{"compound": "Tb2Ir2Ge", "space_group": "C2/c", "system": "(010) surface", "method": "r²SCAN", "surface energy [J/m^2]": 1.37}